Computed values

Within HSE06, the (Sr_Hf–Ta_Hf) defect complex in m-HfO2 (charge -2, spin 1/2, about C1 symmetry, nucleus: O with 3 Hf at 2.06 to 2.33 Å and 1 Ta at 2.29 Å, 2.29 Å from the atom with the most spin) is found to have a ¹⁷O isotropic hyperfine coupling constant of -0.29 MHz, a ¹⁷O anisotropic HFCC A_aniso (A∥ = A_iso + 2A_aniso) of -3.51 MHz, a site spin magnetisation (Voronoi-cell integration) of 0.037 electrons and a Np↑ − Np↓ in the atom's PAW sphere of 0.006 electrons.

The (Al_Ge–H_i) defect complex in α-quartz GeO2 in P3121, No. 152 (charge +1, spin 1/2, about C1 symmetry, nucleus: O with 1 Al at 1.82 Å and 1 Ge at 1.83 Å, with the most spin) was studied in DD-PBE0 on HSE06 geometries (remark: HSE06, which gave the structure, may spread the hole too far), where its ¹⁷O isotropic hyperfine coupling constant equals -59.5 MHz, its ¹⁷O anisotropic HFCC A_aniso (A∥ = A_iso + 2A_aniso) equals -131 MHz, its ¹⁷O NQCC equals -13.7 MHz and its site spin magnetisation (Voronoi-cell integration) equals 0.876 electrons.

The (Zn_Al–Zr_Al) defect complex in α-Al2O3 in R-3c, No. 167 (charge -1, spin 1/2, about C1 symmetry, nucleus: O with 2 Al at 1.78 to 1.88 Å, 1 Zn at 1.95 Å and 1 Zr at 2.14 Å, 2.14 Å from the atom with the most spin) was studied in PBEsol on HSE06 geometries, where its ¹⁷O isotropic hyperfine coupling constant equals -11.5 MHz, its ¹⁷O anisotropic HFCC A_aniso (A∥ = A_iso + 2A_aniso) equals -3.72 MHz, its ¹⁷O NQCC equals 2.39 MHz and its site spin magnetisation (Voronoi-cell integration) equals 0.042 electrons.

Within r2SCAN on HSE06 geometries, Cr on Ti's site in anatase TiO2 in I41/amd (charge +1, spin 1/2, about Cs symmetry, nucleus: O with 2 Ti at 1.93 to 1.96 Å and 1 Cr at 1.98 Å, 1.98 Å from the atom with the most spin) (remark: in a test radical the isotropic part was over 25% off the all-electron value) is found to have a ¹⁷O isotropic hyperfine coupling constant of 1.76 MHz and a ¹⁷O anisotropic HFCC A_aniso (A∥ = A_iso + 2A_aniso) of 1.92 MHz.

Within HSE06, Zr on Si's site next to interstitial Na in alpha-quartz SiO2 in P3221 (charge 0, spin 1/2, about C1 symmetry, nucleus: O with 1 Si at 1.58 Å and 1 Zr at 1.98 Å, 1.98 Å from the atom with the most spin) (remark: this charge is never the stable one) is found to have a ¹⁷O isotropic hyperfine coupling constant of 4.08 MHz, a ¹⁷O anisotropic HFCC A_aniso (A∥ = A_iso + 2A_aniso) of -2.82 MHz, a ¹⁷O NQCC of -2.70 MHz, a η_EFG of 0.02, a site spin magnetisation (Voronoi-cell integration) of 0.037 electrons and a Np↑ − Np↓ in the atom's PAW sphere of 0.006 electrons.

Al on La's site next to a vacancy of O in hexagonal La2O3 in P-3m1 (charge -1, spin 1/2, on the O site with 4 La at a mean 2.39 Å, about Cs symmetry, nucleus: O with 4 La at 2.33 to 2.43 Å, 2.43 Å from the atom with the most spin, mean of 2 alike) was studied in r2SCAN on HSE06 geometries (remark: in a test radical the isotropic part was over 25% off the all-electron value), where its ¹⁷O isotropic hyperfine coupling constant equals -4.44 MHz and its ¹⁷O anisotropic HFCC A_aniso (A∥ = A_iso + 2A_aniso) equals -3.90 MHz.

Within r2SCAN on HSE06 geometries, Cr_Ti in tetragonal TiSrO3 (charge +1, spin 1/2, about C1 symmetry, nucleus: O with 1 Cr at 1.78 Å, 1 Ti at 2.13 Å and 3 Sr at 2.70 to 2.80 Å, 1.78 Å from the atom with the most spin, mean of 2 alike) (remark: some of the distortion may be the host's own; in a test radical the isotropic part was over 25% off the all-electron value) is found to have a ¹⁷O isotropic hyperfine coupling constant of -6.37 MHz and a ¹⁷O anisotropic HFCC A_aniso (A∥ = A_iso + 2A_aniso) of -12.8 MHz.

Within HSE06, the (Sc_Mg–Ti_Mg) defect complex in rock-salt MgO (charge 0, spin 3/2, about C2v symmetry, nucleus: O with 5 Mg at 2.09 to 2.14 Å and 1 Sc at 2.13 Å, 3.55 Å from the atom with the most spin, mean of 2 alike) is found to have a ¹⁷O isotropic hyperfine coupling constant of -0.69 MHz, a ¹⁷O anisotropic HFCC A_aniso (A∥ = A_iso + 2A_aniso) of -0.54 MHz, a ¹⁷O NQCC of 0.52 MHz, a η_EFG of 0.50, a site spin magnetisation (Voronoi-cell integration) of 0.015 electrons and a Np↑ − Np↓ in the atom's PAW sphere of 0.002 electrons.

Within PBEsol on HSE06 geometries, the (Mg_Zr–H_i) defect complex in monoclinic ZrO2 in P21/c, No. 14 (charge 0, spin 1/2, about C1 symmetry, nucleus: O with 2 Zr at 2.08 to 2.12 Å and 1 O at 2.35 Å, with the most spin) (remark: this charge is never the stable one) is found to have a ¹⁷O isotropic hyperfine coupling constant of -24.1 MHz, a ¹⁷O anisotropic HFCC A_aniso (A∥ = A_iso + 2A_aniso) of -83.2 MHz, a ¹⁷O NQCC of -9.04 MHz and a site spin magnetisation (Voronoi-cell integration) of 0.553 electrons.

The (Nb_Sn–V_Sn) defect complex in tetragonal rutile SnO2 (charge -2, spin 1/2, about C1 symmetry, nucleus: O with 2 Sn at 2.06 to 2.10 Å, with the most spin) was studied in HSE06, where its ¹⁷O isotropic hyperfine coupling constant equals -50.1 MHz, its ¹⁷O anisotropic HFCC A_aniso (A∥ = A_iso + 2A_aniso) equals -133 MHz, its ¹⁷O NQCC equals -14.2 MHz, its η_EFG equals 0.69, its site spin magnetisation (Voronoi-cell integration) equals 0.912 electrons and its s-orbital spin population in the atom's PAW sphere equals 0.013 electrons.

S on O's site in HfZrO4 in Pc (polar orthorhombic phase, Hf and Zr in alternate (001) planes, charge +1, spin 1/2, on the O site with 2 Hf and 1 Zr at a mean 2.11 Å, about C1 symmetry, nucleus: O with 2 Zr at 2.05 to 2.14 Å and 1 Hf at 2.14 Å, 3.02 Å from the atom with the most spin) was studied in DD-PBE0 on HSE06 geometries (remark: this charge is never the stable one), where its ¹⁷O isotropic hyperfine coupling constant equals -6.11 MHz, its ¹⁷O anisotropic HFCC A_aniso (A∥ = A_iso + 2A_aniso) equals -3.05 MHz, its ¹⁷O NQCC equals 2.11 MHz and its site spin magnetisation (Voronoi-cell integration) equals 0.018 electrons.

Within r2SCAN on HSE06 geometries, the (Hf_In–Zn_Ga) defect complex in ZnGaInO4 in P2/m, No. 10 (Ga and Zn ordered in rows, charge +1, spin 1/2, on the In site with 6 O at a mean 2.19 Å, about Cs symmetry, nucleus: O with 1 Ga at 1.94 Å and 2 Zn at 2.05 Å, with the most spin) (remark: in a test radical the isotropic part was over 25% off the all-electron value) is found to have a ¹⁷O isotropic hyperfine coupling constant of -88.9 MHz and a ¹⁷O anisotropic HFCC A_aniso (A∥ = A_iso + 2A_aniso) of -103 MHz.

Within DD-PBE0 on HSE06 geometries, the (Al_Ga–Li_Ga) defect complex in β-Ga2O3 (charge +1, spin 3/2, on the Ga site with 4 O at a mean 1.84 Å and the Ga site with 6 O at a mean 2.00 Å, about C1 symmetry, nucleus: O with 3 Ga at 1.85 to 2.01 Å, 4.93 Å from the atom with the most spin) (remark: the ground state is unsure) is found to have a ¹⁷O isotropic hyperfine coupling constant of -12.1 MHz, a ¹⁷O anisotropic HFCC A_aniso (A∥ = A_iso + 2A_aniso) of -7.95 MHz, a ¹⁷O NQCC of 3.35 MHz and a site spin magnetisation (Voronoi-cell integration) of 0.134 electrons.

The (Ge_Y–Hf_Y) defect complex in bixbyite Y2O3 (charge -1, spin 1/2, on the Y site with 6 O at a mean 2.28 Å and the Y site with 6 O at a mean 2.28 Å, about C1 symmetry, nucleus: O with 1 Ge at 1.95 Å and 3 Y at 2.26 to 2.37 Å, 1.95 Å from the atom with the most spin) was studied in HSE06, where its ¹⁷O isotropic hyperfine coupling constant equals -5.23 MHz, its ¹⁷O anisotropic HFCC A_aniso (A∥ = A_iso + 2A_aniso) equals -6.78 MHz, its ¹⁷O NQCC equals -2.80 MHz, its η_EFG equals 0.18, its site spin magnetisation (Voronoi-cell integration) equals 0.052 electrons and its s-orbital spin population in the atom's PAW sphere equals 0.001 electrons.

Sc on Hf's site in HfSiO4 in I41/amd (charge +1, spin 1, about C1 symmetry, nucleus: O with 1 Si at 1.60 Å, 1 Hf at 2.19 Å and 1 Sc at 2.29 Å, 2.73 Å from the atom with the most spin) was studied in r2SCAN on HSE06 geometries (remark: a lower, rearranged state exists; in a test radical the isotropic part was over 25% off the all-electron value), where its ¹⁷O isotropic hyperfine coupling constant equals -8.20 MHz and its ¹⁷O anisotropic HFCC A_aniso (A∥ = A_iso + 2A_aniso) equals -4.77 MHz.

The (Hf_In–F_i) defect complex in cubic In2O3 (charge +1, spin 1/2, on the In site with 6 O at a mean 2.19 Å, about C1 symmetry, nucleus: O with 1 Hf at 2.15 Å and 3 In at 2.19 to 2.22 Å, 2.58 Å from the atom with the most spin) was studied in DD-PBE0 on HSE06 geometries (remark: a lower, rearranged state exists), where its ¹⁷O isotropic hyperfine coupling constant equals -6.36 MHz, its ¹⁷O anisotropic HFCC A_aniso (A∥ = A_iso + 2A_aniso) equals -7.32 MHz, its ¹⁷O NQCC equals -1.14 MHz and its site spin magnetisation (Voronoi-cell integration) equals 0.038 electrons.

Within PBEsol on HSE06 geometries, C on N's site next to P on Si's site in Si2N2O in Cmc21 (charge +1, spin 1/2, about C1 symmetry, nucleus: O with 1 P at 1.56 Å and 1 Si at 1.69 Å, 2.63 Å from the atom with the most spin) is found to have a ¹⁷O isotropic hyperfine coupling constant of -22.2 MHz, a ¹⁷O anisotropic HFCC A_aniso (A∥ = A_iso + 2A_aniso) of -6.00 MHz, a ¹⁷O NQCC of -6.87 MHz and a site spin magnetisation (Voronoi-cell integration) of 0.037 electrons.

Within PBEsol on HSE06 geometries, the (Cu_Zn–N_O) defect complex in wurtzite ZnO (charge +3, spin 1/2, about Cs symmetry, nucleus: O with 4 Zn at 1.91 to 2.10 Å, 4.01 Å from the atom with the most spin) (remark: may be spin-contaminated) is found to have a ¹⁷O isotropic hyperfine coupling constant of 2.29 MHz, a ¹⁷O anisotropic HFCC A_aniso (A∥ = A_iso + 2A_aniso) of 0.53 MHz, a ¹⁷O NQCC of -0.98 MHz and a site spin magnetisation (Voronoi-cell integration) of -0.004 electrons.